Calculated properties

ωB97M-V//ωB97X-D3(BJ) gives the gas-phase dissociation TaMeCl4 → TaCl4 + CH3 (remark: not checked against measurements) a bond dissociation energy at 0 K of 2.29 eV.
PBE0-D3(BJ)//ωB97X-D3(BJ) predicts that gas-phase Si2H5Cl fragmenting into SiH2ClSiH2 and atomic hydrogen (parent molecule: chlorodisilane) (remark: not checked against measurements) has a bond dissociation energy at 0 K of 3.57 eV.
r2SCAN-D4//ωB97X-D3(BJ) predicts that the gas-phase dissociation tBu-amd → (CH3)2CNC(CH3)NC(CH3)3 + CH3 (parent molecule: the neutral radical of the N,N'-di-tert-butylacetamidinato ligand) (remark: not checked against measurements) has a bond dissociation energy at 0 K of 0.67 eV.
r2SCAN-D4//ωB97X-D3(BJ) predicts that the gas-phase dissociation Si(nPr)(OMe) → Si(OMe) + nPr (remark: not checked against measurements) has a bond dissociation energy at 0 K of 2.71 eV.
PBE0-D3(BJ)//ωB97X-D3(BJ) predicts that CH2FCH=CH2(g) dissociating to CH2FCHCH(g) and H(g) (parent molecule: 3-fluoropropene) (remark: not checked against measurements) has a bond dissociation energy at 0 K of 4.61 eV.
B2GP-PLYP-D3(BJ)//ωB97X-D3(BJ) gives the gas-phase dissociation NiF(acac) → NiF + acac (acac: acetylacetonato) (remark: not checked against measurements) a bond dissociation energy at 0 K of 4.02 eV.
ωB97M-V//ωB97X-D3(BJ) gives CF3CH2OCF2CHF2 → CHF2CF2O + CF3CH2 (gas phase) (parent molecule: 1,1,2,2-tetrafluoroethyl 2,2,2-trifluoroethyl ether) (remark: not checked against measurements) a bond dissociation energy at 0 K of 3.92 eV.
PBE0-D3(BJ)//ωB97X-D3(BJ) predicts that the gas-phase dissociation HfF(NMe2)3 → HfF(NMe2)2 + NMe2 (remark: not checked against measurements) has a bond dissociation energy at 0 K of 3.92 eV.